First-principles data

B1 Co2 In2 La1 in No. 123 was studied in r2SCAN meta-GGA, where its density of states within about 0.2 eV of the Fermi level equals 0.379 states/eV per atom, its spin polarisation near the Fermi level equals 33.01 % and its largest spin moment on one atom equals 1.092 μB.
BaTl2As2 in R-3m was studied in MGGAC, where its density of states within about 0.2 eV of the Fermi level equals 0.014 states/eV per atom.